DFT results

EuIn<sub>2</sub>O<sub>4</sub>I (P4/mmm)
functional: PBEsol
remark: doubtful: the cell is unstable against strain in DFT
C11: 163.7 GPa
C12: 70.03 GPa
C13: 11.70 GPa
C33: 68.97 GPa
C44: -29.85 GPa

BaSO<sub>4</sub> (I4<sub>1</sub>/amd)
functional: PBEsol
C11: 102.3 GPa
C12: 10.24 GPa
C13: 42.80 GPa
C33: 176.2 GPa
C44: 20.36 GPa

B2 AlPt (Pm-3m)
functional: PET-OMAD-S (machine-learned potential)
C11: 168.6 GPa
C12: 193.3 GPa
C44: 82.63 GPa

SnGeAs2 (I-42d)
functional: PBEsol
remark: doubtful: the cell is unstable against strain in DFT
C11: 101.0 GPa
C12: 66.36 GPa
C13: 33.64 GPa
C33: 26.80 GPa
C44: 11.60 GPa

Cu<sub>2</sub>NiO<sub>2</sub> (P-3m1)
functional: CHGNet 0.3.0 (machine-learned potential)
remark: doubtful: it relaxed to a cell whose proportions differ from the given one's by over 8%
C11: 169.6 GPa
C12: 114.5 GPa
C13: 127.3 GPa
C33: 189.0 GPa
C44: -149.2 GPa

Ta<sub>2</sub>Mo<sub>2</sub>GeSi (P4mm)
functional: PBEsol
remark: doubtful: the cell is unstable against strain in DFT
C11: 214.5 GPa
C12: 306.9 GPa
C13: 132.1 GPa
C33: 449.7 GPa
C44: 70.48 GPa

Ge<sub>3</sub>H<sub>12</sub>GaN (R3m)
functional: PET-MAD-S 1.6+D3(BJ) (machine-learned potential)
C11: 12.73 GPa
C12: 8.18 GPa
C13: 4.65 GPa
C33: 15.53 GPa
C44: 4.11 GPa

Li3MoS3F3 (R3)
functional: PBEsol
remark: doubtful: the cell is unstable against strain in DFT
C11: 19.77 GPa
C12: 81.31 GPa
C13: 17.07 GPa
C33: 45.55 GPa
C44: -0.62 GPa

IrPtAl<sub>2</sub> (Fm-3m)
functional: LDA
remark: doubtful: the cell is unstable against strain in DFT
C11: 154.8 GPa
C12: 270.7 GPa
C44: 111.1 GPa

MnFeIn2 (Fm-3m)
functional: PET-OMat-S (machine-learned potential)
remark: doubtful: the cell is unstable against strain in DFT
C11: 57.29 GPa
C12: 83.12 GPa
C44: 48.32 GPa

WTaCu2 (P-6m2)
functional: PBEsol
remark: doubtful: the cell is unstable against strain in DFT
C11: 255.6 GPa
C12: 285.1 GPa
C13: 101.7 GPa
C33: 350.3 GPa
C44: 59.58 GPa

LaAu2ZnSi2 (P-3m1)
functional: SevenNet-0 (machine-learned potential)
C11: 137.1 GPa
C12: 119.2 GPa
C13: 83.23 GPa
C33: 116.4 GPa
C44: -3.70 GPa

Zr<sub>6</sub>GaGe (P-6m2)
functional: PBEsol
remark: doubtful: the cell is unstable against strain in DFT
C11: 108.4 GPa
C12: 154.4 GPa
C13: 72.16 GPa
C33: 196.2 GPa
C44: 46.58 GPa

Ge<sub>6</sub>MoWCo<sub>4</sub> (I4/mmm)
functional: PET-OMat-S (machine-learned potential)
C11: 195.1 GPa
C12: 146.7 GPa
C13: 123.0 GPa
C33: 239.9 GPa
C44: 25.01 GPa

LaScCu2O2Te2 (P4mm)
functional: HSE06
remark: doubtful: the cell is unstable against strain in DFT
C11: 152.3 GPa
C12: 44.63 GPa
C13: 49.92 GPa
C33: 104.4 GPa
C44: -47.12 GPa

Pt<sub>2</sub>CuAl<sub>3</sub> (P-3m1)
functional: MACE-MPA-0 (machine-learned potential)
C11: 229.0 GPa
C12: 137.0 GPa
C13: 106.1 GPa
C33: 229.9 GPa
C44: 21.24 GPa